{"formula": "monoclinic BaBeUS4", "sg": "P2_1/m, no. 11", "xc": "r2SCAN", "m_h* (∥ b) [m_e]": 2.0, "effective mass of holes at 8° to the a-axis [m_e]": 6.0, "hole effective mass at 8° from the normal to the ab plane [m_e]": 12}
{"formula": "rhombohedral CaMg2WO6", "sg": "R3, no. 146", "xc": "r2SCAN", "hole effective mass in the ab plane [m_e]": 5.7, "hole eff. mass (c direction) [m_e]": 10}
{"formula": "Cs4Hg3F10", "sg": "I4/mmm", "xc": "r2SCAN", "hole effective mass in the ab plane [m_e]": 1.0}
{"formula": "orthorhombic zinc metasilicate", "sg": "Ibam, no. 72", "xc": "r2SCAN", "hole eff. mass (c direction) [m_e]": 8.2, "hole effective mass along [100] [m_e]": 8.3, "m_h* (∥ b) [m_e]": 16}
{"formula": "C18H18O2S2", "sg": "P21/c", "xc": "r2SCAN+rVV10", "m_h* (∥ b) [m_e]": 1.1}
{"formula": "KNaMgH4", "sg": "Cmcm", "xc": "r2SCAN", "hole effective mass along [100] [m_e]": 1.3, "hole eff. mass (c direction) [m_e]": 1.4, "m_h* (∥ b) [m_e]": 1.8}
{"formula": "monoclinic C14H16CdN2O6S", "sg": "C2/c, no. 15", "xc": "r2SCAN+rVV10", "hole band mass in a direction inclined at 3° to [001] [m_e]": 2.7, "effective mass of holes at 3° to the bc-plane normal [m_e]": 8.1, "m_h* (∥ b) [m_e]": 9.0}
{"formula": "triclinic C10H14N2O2S", "sg": "P-1, no. 2", "xc": "r2SCAN+rVV10", "hole effective mass at 8° from [011] [m_e]": 4.5, "hole effective mass at 25° from [1−11] [m_e]": 17}